| compound | space group | theory | ordinary refractive index at 589 nm | refractive index along the c axis at 589 nm |
|---|---|---|---|---|
| Br6 Li1 Rb2 Rh1 | P-3m1, No. 164 | r2SCAN+rVV10 shifted to the HSE06 gap | 2.05 | 2.02 |